Computed values

r2SCAN gives a near-interface Si dangling-bond defect backed by one Si and two O in SiO₂ on Si(001) (model 2) (0.9 Å into the amorphous SiO2 from interface 1, total charge 0, reaction: Si-H + H2S → Si-SH + H2) (remark: one path at one site in one model; not checked against measurements) an energy of the reaction's starting structure, taking the isolated uncharged passivated site plus H₂S in vacuum as zero of -0.03 eV, a transition-state energy ETS referenced to the isolated neutral passivated dangling bond and H₂S(g) of 1.64 eV and an energy of the reaction end point, taking the isolated charge-neutral passivated site plus H₂S(g) as zero of 0.34 eV.